* rhombohedral Zr2Ni3Si in R-3m: r2SCAN CIELAB lightness L* 78, CIELAB red-green coordinate a* 4, CIELAB yellow-blue coordinate b* 1, C* (CIELAB color) 4
* rhombohedral MnScSe3 in R-3: r2SCAN bare plasma frequency ωpl 1.73 eV, √⟨v_F²⟩ 2.64 ×10⁵ m/s, product of electrical resistivity ρ and carrier mean free path λ 47.4 ×10⁻¹⁶ Ω m², minimum plasma energy ħω_p 1.59 eV, largest intraband plasma frequency 1.97 eV, ρ × λ (best axis) 38.6 ×10⁻¹⁶ Ω m²
* orthorhombic Cr2CoNi6 in Fmmm: r2SCAN nearest-neighbour spacing d(Ni–Ni) 2.46 Å, nearest-neighbour spacing d(Cr–Cr) 2.48 Å, distance between the nearest cobalt and nickel atoms 2.49 Å
* tetragonal Ti2Mn2RhIrSi2 in P-4m2: r2SCAN electric field gradient Vzz at Si 0.087 ×10²¹ V/m², asymmetry parameter η of the Si EFG tensor 0.74